Simulation summary

| Compound | Symmetry | System | Method | WF [eV] |
|---|---|---|---|---|
| B6 Co21 Ge2 | Fm$\bar{3}$m, cubic | (1 1 0) slab, outermost layer Co$_7$Ge$_2$B$_2$, subsurface 5 Co | r²SCAN | 4.59 |
| MnCoB3 | Cmcm | (001) surface, ending in MnCoB3 over MnCoB3 | r²SCAN | 5.19 |
| Hf$_3$Ni$_4$Sb$_4$ (hafnium nickel antimonide) | I$\bar{4}$2m, tetragonal | (1 0 1) slab, outermost layer Ni, subsurface HfSb and Ni | r²SCAN | 4.06 |
| La6Bi5Te | C2/m | (10-1) surface, ending in La6Bi5Te over La6Bi5Te | r2SCAN+rVV10 | 3.40 |
| Lu$_3$Cu$_4$Si$_4$ (lutetium copper silicide) | Immm, orthorhombic | (0 0 1) slab, outermost layer a half-occupied layer of Lu, subsurface 2 Cu | r²SCAN | 3.42 |
| Zr$_3$Cu$_4$Si$_6$ (zirconium copper silicide) | I4/mmm, tetragonal | (1 0 1) slab, outermost layer Si, subsurface Zr | r²SCAN | 4.53 |
| cubic perovskite ScRh$_3$B | - | (1 1 0) slab, outermost layer a half-occupied layer of Rh, subsurface ScRhB | r²SCAN | 4.23 |
| ZrPd2Pt5 | I4/mmm | (001) surface, ending in 2 Pt over ZrPt | r²SCAN | 5.03 |